Ba8Pd2Pt (C2/m, no. 12) / DFT-r2SCAN / states at Fermi level with spin-orbit coupling: 0.67 per eV per atom
Y2CoPt (Pmc2_1, no. 26) / DFT-r2SCAN / states at Fermi level with spin-orbit coupling: 0.56 per eV per atom / cohesive energy with spin-orbit coupling: 5.14 eV/atom